At the PBEsol level, a neutral C interstitial in Sc4C3N [Pm-3m, no. 221] (supercell of 32 atoms) shows a largest displacement magnitude among host-lattice atoms of 0.499 angstrom. At the PBEsol level, the (1 0 0) face of MgAs2O6 [P42/mnm, no. 136] (6.7 Å thin film) shows a surface energy σ of 0.64 J m⁻². According to HSE06, hexagonal La2O3 [P-3m1, no. 164] has a calculated largest spacing between adjacent energy levels near the Fermi level of 5.328 eV and a calculated occupied-unoccupied gap of 5.328 eV. Experiment gives La2O3 (P-3m1) a band gap of 6.0 eV. According to PBEsol, a neutral Zn-site vacancy in ZnO [P42/mnm, no. 136] (biaxially strained by +3% in the (001) plane, supercell of 32 atoms, oxygen-rich) has an E_form of 2.43 eV. At the LDA level, the (1 0 0) face of ordered AlP0.4As0.6 [I-4m2, no. 119] (7.9 Å thin film) (remark: doubtful: it includes the strain energy of another functional's geometry) shows a surface energy σ of 0.98 J m⁻². At the PBEsol level, the (1 1 0) face of HfSnS4 [Imma, no. 74] (10.3 Å thin film) shows an ionization energy of 6.23 eV. According to TPSS, In4Sb3N [P-43m, no. 215] has a DOS near EF (about ±0.4 eV) of 0.410 states/eV per atom. According to PBE, the (110) surface of MoNi4 [I4/m] (4.1 Å film) has a mean nearest-neighbour distance of 2.465 angstrom, a film thickness measured between the outermost atomic centers of 3.087 angstrom and a minimum interatomic distance of 2.462 angstrom. At the PBE level, Mn incorporated on the Fe sublattice (next to 8 Fe) in D03 Fe3Al (1/24 substitution) shows a DOS near EF (about ±0.4 eV) of 1.022 states/eV per atom, a spin polarization near the Fermi level of -28.18 %, a net spin magnetisation per cell of 46.52 μ_B and a largest atomic spin magnetic moment of 2.374 μ_B. According to SCAN, the (1 1 1) face of vacancy-ordered double perovskite Rb2TiCl6 [Fm-3m, no. 225] (11.8 Å thin film) has a calculated Eg of 2.55 eV. At the r2SCAN level, the (0001) face of CaMg2Sb2 [P-3m1, no. 164] (7.5 Å thin film) shows an ionization energy of 4.11 eV. According to WC, a two-dimensional structure of TaMoTe2Se2 has an E_f of -0.44 eV atom⁻¹.